When an As atom occupying an O lattice site in tetragonal BaTiO3 (P4mm, #99) (Wyckoff site 1b, CN = 2 (Ti), d_avg = 2.05 Å, elemental reservoirs) is calculated with r2SCAN with HSE06 band edges (remark: the perfect host is probably unstable at 0 K; not checked against measurements), the E_form (EF at midgap) is 6.38 eV and the defect charge state q (EF at midgap) is 3 e.
We ran r2SCAN with HSE06 band edges on a N atom occupying an O lattice site in ferroelectric LiTaO3 (chemical potentials referenced to the elemental phases) (remark: not checked against measurements) and found that its E_form (EF at midgap) is 4.79 eV and its defect charge state q (EF at midgap) is -1 e.
When B on N's site in β-Si3N4 (P63/m) (on the 2c site with 3 Si neighbours at a mean 1.73 Å, with the pure elements as reservoirs) is calculated with rev-vdW-DF2 with HSE06 band edges (remark: not checked against measurements), the E_form (EF at midgap) is 4.41 eV and the defect charge state q (EF at midgap) is 0.00 e.
When a Sb atom occupying a Zr lattice site in monoclinic ZrO2 (chemical potentials referenced to the elemental phases) is calculated with r2SCAN with HSE06 band edges (remark: not checked against measurements), the E_form (EF at midgap) is 7.27 eV and the defect charge state q (EF at midgap) is 1 e.
When a Sr atom occupying an In lattice site in InP (chemical potentials referenced to the elemental phases) is calculated with r2SCAN+rVV10 with HSE06 band edges (remark: not checked against measurements), the E_form (EF at midgap) is 0.33 eV and the defect charge state q (EF at midgap) is -1 e.
We ran rev-vdW-DF2 with HSE06 band edges on interstitial Na in 3R-MoS2 (R3m, #160) (chemical potentials referenced to the elemental phases) (remark: a lower state may be missing; not checked against measurements) and found that its E_form (EF at midgap) is -0.15 eV and its defect charge state q (EF at midgap) is 1 e.
We ran rev-vdW-DF2 with HSE06 band edges on a La atom occupying an In lattice site in InSb (chemical potentials referenced to the elemental phases) (remark: an unsure finite-size correction; not checked against measurements) and found that its E_form (EF at midgap) is -0.70 eV and its defect charge state q (EF at midgap) is 0.00 e.
When Cl on Ge's site in diamond-cubic Ge (Fd-3m) (with the pure elements as reservoirs) is calculated with HSE06 (remark: an unsure finite-size correction; not checked against measurements), the E_form (EF at midgap) is 2.51 eV, the defect charge state q (EF at midgap) is 0.00 e, the defect formation energy of the +1 charge state for EF at the valence band edge is 2.22 eV and the defect formation energy of the 0 charge state for EF at the valence band edge is 2.51 eV.
When interstitial As in rhombohedral Pb2ZrTiO6 (R3m, #160) (chemical potentials referenced to the elemental phases) is calculated with r2SCAN with HSE06 band edges (remark: a lower state may be missing; not checked against measurements), the E_form (EF at midgap) is 3.22 eV and the defect charge state q (EF at midgap) is 3 e.
When a P atom occupying an As lattice site in CuAu-I GaAlAs2 (atomically ordered alloy, each species in equilibrium with its pure elemental phase) is calculated with rev-vdW-DF2 with HSE06 band edges (remark: not checked against measurements), the E_form (EF at midgap) is -0.20 eV and the defect charge state q (EF at midgap) is 0.00 e.
We ran r2SCAN with HSE06 band edges on a Be atom occupying a Ga lattice site in monoclinic GaAl7N8 (Cm, #8) (atomically ordered alloy, each species in equilibrium with its pure elemental phase) (remark: not checked against measurements) and found that its E_form (EF at midgap) is -0.09 eV and its defect charge state q (EF at midgap) is -1 e.
When Fe on C's site in 3C-SiC (F-43m) (with the pure elements as reservoirs) is calculated with rev-vdW-DF2 with HSE06 band edges (remark: not checked against measurements), the E_form (EF at midgap) is 4.46 eV and the defect charge state q (EF at midgap) is 1 e.